DFT results

tetragonal IrCu$_2$Zn intermetallic (space group I4/mmm, tetragonal) (on the lattice of IrRh2Zn) was studied in r²SCAN, where its basal-plane ρλ equals 11.38 10⁻¹⁶ Ω m² and its c-axis resistivity scaling figure of merit (ρ$_{0λ}$) equals 11.05 10⁻¹⁶ Ω m². Within PBEsol, tetragonal molybdenum germanide (Mo$_2$Ge$_3$) (space group I4/mmm, tetragonal) is found to have a basal-plane ρλ of 10.26 10⁻¹⁶ Ω m², a c-axis resistivity scaling figure of merit (ρ$_{0λ}$) of 14.61 10⁻¹⁶ Ω m², an isotropic Poisson ratio (VRH) of 0.323, a speed of sound (longitudinal, polycrystalline) of 5.583 km s⁻¹, a speed of sound (shear waves, polycrystal) of 2.853 km s⁻¹ and a θ$_D$^el of 387.1 K. tetragonal InBSb$_2$ (space group P-4m2, tetragonal) (+1.6% uniaxial strain along [001]) was studied in PBEsol, where its basal-plane ρλ equals 77.14 10⁻¹⁶ Ω m², its c-axis resistivity scaling figure of merit (ρ$_{0λ}$) equals 91.11 10⁻¹⁶ Ω m², its strain energy equals 1.563 meV/atom and its σ (uniaxial, tension positive) equals 1.176 GPa. Within r²SCAN, tetragonal MoRh$_2$Zn intermetallic (space group P4/mmm, tetragonal) is found to have a basal-plane ρλ of 7.253 10⁻¹⁶ Ω m² and a c-axis resistivity scaling figure of merit (ρ$_{0λ}$) of 8.458 10⁻¹⁶ Ω m². Within PBEsol, SrZn2InGa (space group I4mm) is found to have a basal-plane ρλ of 14.25 10⁻¹⁶ Ω m², a c-axis resistivity scaling figure of merit (ρ$_{0λ}$) of 12.74 10⁻¹⁶ Ω m², an isotropic Poisson ratio (VRH) of 0.302, a speed of sound (longitudinal, polycrystalline) of 3.765 km s⁻¹, a speed of sound (shear waves, polycrystal) of 2.007 km s⁻¹ and a θ$_D$^el of 240.0 K. ScZr4 (space group I4/m) was studied in PBEsol, where its basal-plane ρλ equals 9.158 10⁻¹⁶ Ω m², its c-axis resistivity scaling figure of merit (ρ$_{0λ}$) equals 7.843 10⁻¹⁶ Ω m², its isotropic Poisson ratio (VRH) equals 0.329, its speed of sound (longitudinal, polycrystalline) equals 4.653 km s⁻¹, its speed of sound (shear waves, polycrystal) equals 2.351 km s⁻¹ and its θ$_D$^el equals 278.9 K. tetragonal lanthanum scandium platinum silicide (LaScPtSi$_2$) (space group I-4m2, tetragonal) was studied in PBEsol, where its basal-plane ρλ equals 38.89 10⁻¹⁶ Ω m², its c-axis resistivity scaling figure of merit (ρ$_{0λ}$) equals 41.96 10⁻¹⁶ Ω m², its isotropic Poisson ratio (VRH) equals 0.283, its speed of sound (longitudinal, polycrystalline) equals 5.126 km s⁻¹, its speed of sound (shear waves, polycrystal) equals 2.820 km s⁻¹ and its θ$_D$^el equals 349.5 K. Within r²SCAN, Lu2InSe (space group R-3m) is found to have a basal-plane ρλ of 18.66 10⁻¹⁶ Ω m² and a c-axis resistivity scaling figure of merit (ρ$_{0λ}$) of 17.12 10⁻¹⁶ Ω m². Within PBEsol, tetragonal scandium lithium antimonide (ScLi$_2$Sb) (space group P4/mmm, tetragonal) (on the lattice of ScAg2Sb) is found to have a basal-plane ρλ of 20.64 10⁻¹⁶ Ω m² and a c-axis resistivity scaling figure of merit (ρ$_{0λ}$) of 52.16 10⁻¹⁶ Ω m². Hf2CuIn (space group P4/mmm) was studied in r²SCAN, where its basal-plane ρλ equals 13.72 10⁻¹⁶ Ω m² and its c-axis resistivity scaling figure of merit (ρ$_{0λ}$) equals 26.54 10⁻¹⁶ Ω m². Within PBEsol, AuSn2In (space group I-4m2) is found to have a basal-plane ρλ of 10.55 10⁻¹⁶ Ω m² and a c-axis resistivity scaling figure of merit (ρ$_{0λ}$) of 7.899 10⁻¹⁶ Ω m². tetragonal ZrAg$_2$ intermetallic (space group I4/mmm, tetragonal) (on the lattice of YAg2) was studied in r²SCAN, where its basal-plane ρλ equals 31.39 10⁻¹⁶ Ω m². Within PBEsol, YPt3Ge (space group P4mm) is found to have a basal-plane ρλ of 16.49 10⁻¹⁶ Ω m², a c-axis resistivity scaling figure of merit (ρ$_{0λ}$) of 10.96 10⁻¹⁶ Ω m², an isotropic Poisson ratio (VRH) of 0.324, a speed of sound (longitudinal, polycrystalline) of 3.846 km s⁻¹, a speed of sound (shear waves, polycrystal) of 1.962 km s⁻¹ and a θ$_D$^el of 248.3 K. Within PBEsol, rhombohedral Sc$_2$AsTe (space group R-3m, rhombohedral) is found to have a basal-plane ρλ of 14.03 10⁻¹⁶ Ω m² and a c-axis resistivity scaling figure of merit (ρ$_{0λ}$) of 35.12 10⁻¹⁶ Ω m². hexagonal ScCd$_2$ intermetallic (space group P6/mmm, hexagonal) (on the lattice of YCd2) was studied in r²SCAN, where its basal-plane ρλ equals 13.47 10⁻¹⁶ Ω m² and its c-axis resistivity scaling figure of merit (ρ$_{0λ}$) equals 8.685 10⁻¹⁶ Ω m². Within PBEsol, tetragonal MoW$_3$ intermetallic (space group P4/mmm, tetragonal) is found to have a basal-plane ρλ of 8.232 10⁻¹⁶ Ω m² and a c-axis resistivity scaling figure of merit (ρ$_{0λ}$) of 8.367 10⁻¹⁶ Ω m². LaYAgCu (space group P4mm) was studied in r²SCAN, where its basal-plane ρλ equals 11.17 10⁻¹⁶ Ω m² and its c-axis resistivity scaling figure of merit (ρ$_{0λ}$) equals 17.57 10⁻¹⁶ Ω m². Within PBEsol, tetragonal hafnium titanium tantalum nitride (HfTiTaN$_3$) (space group I4mm, tetragonal) is found to have a basal-plane ρλ of 5.183 10⁻¹⁶ Ω m², a c-axis resistivity scaling figure of merit (ρ$_{0λ}$) of 13.82 10⁻¹⁶ Ω m², an isotropic Poisson ratio (VRH) of 0.270, a speed of sound (longitudinal, polycrystalline) of 6.504 km s⁻¹, a speed of sound (shear waves, polycrystal) of 3.651 km s⁻¹ and a θ$_D$^el of 552.5 K. tetragonal Ti$_2$NbRh$_3$ intermetallic (space group P4/mmm, tetragonal) was studied in PBEsol, where its basal-plane ρλ equals 7.555 10⁻¹⁶ Ω m², its c-axis resistivity scaling figure of merit (ρ$_{0λ}$) equals 11.06 10⁻¹⁶ Ω m², its isotropic Poisson ratio (VRH) equals 0.362, its speed of sound (longitudinal, polycrystalline) equals 5.773 km s⁻¹, its speed of sound (shear waves, polycrystal) equals 2.685 km s⁻¹ and its θ$_D$^el equals 367.3 K. Within PBEsol, tetragonal Ti$_2$Ru$_3$ intermetallic (space group I4/mmm, tetragonal) is found to have a basal-plane ρλ of 8.869 10⁻¹⁶ Ω m², a c-axis resistivity scaling figure of merit (ρ$_{0λ}$) of 15.99 10⁻¹⁶ Ω m², an isotropic Poisson ratio (VRH) of 0.307, a speed of sound (longitudinal, polycrystalline) of 6.427 km s⁻¹, a speed of sound (shear waves, polycrystal) of 3.393 km s⁻¹ and a θ$_D$^el of 467.8 K. tetragonal PdAgAl$_2$ intermetallic (space group P4/mmm, tetragonal) was studied in r²SCAN, where its basal-plane ρλ equals 11.25 10⁻¹⁶ Ω m² and its c-axis resistivity scaling figure of merit (ρ$_{0λ}$) equals 12.22 10⁻¹⁶ Ω m². Within r²SCAN, trigonal niobium tungsten carbide (NbWC) (space group P3m1, trigonal) is found to have a basal-plane ρλ of 11.30 10⁻¹⁶ Ω m² and a c-axis resistivity scaling figure of merit (ρ$_{0λ}$) of 9.610 10⁻¹⁶ Ω m². tetragonal YInCu intermetallic (space group I4mm, tetragonal) was studied in r²SCAN, where its basal-plane ρλ equals 12.60 10⁻¹⁶ Ω m² and its c-axis resistivity scaling figure of merit (ρ$_{0λ}$) equals 14.47 10⁻¹⁶ Ω m². Ag3Zn (space group I4/mmm) was studied in r²SCAN, where its basal-plane ρλ equals 8.422 10⁻¹⁶ Ω m² and its c-axis resistivity scaling figure of merit (ρ$_{0λ}$) equals 8.456 10⁻¹⁶ Ω m².